Computed values

Cs2MgFeH6 (space group P-3m1, #164) / DFT (LDA) / formation energy: -0.4 eV atom⁻¹
AgAlSeSO8 (space group Cm) / DFT (r2SCAN) / formation energy: -1.5 eV atom⁻¹
Bi2Sb4SeTe8 (space group Cm, #8), freestanding sheet, layer count 1 / PET-OMat-S+D3(BJ) (machine-learned potential) / formation energy: -0.1 eV atom⁻¹
MgNi3 (space group P-4m2, #115) / SCAN (remark: doubtful: it includes the strain energy of another functional's geometry) / formation energy: -0.1 eV atom⁻¹
MgMn2Cl6 (space group C2/m, #12), freestanding sheet, layer count 1 / DFT (LDA) (remark: not the ground state; doubtful: it includes the strain energy of another functional's geometry) / formation energy: -1.5 eV atom⁻¹
Zr5NbC5 (space group C2/m, #12) / hybrid DFT (HSE06) / formation energy: -0.9 eV atom⁻¹
Fe6Ga2B (space group P-62m) / DFT (r2SCAN) / formation energy: -0.1 eV atom⁻¹
trivanadium tetrasulfide (V3S4) (space group C2/m, #12) / MS-PBEl (remark: doubtful: it includes the strain energy of another functional's geometry) / formation energy: -1.0 eV atom⁻¹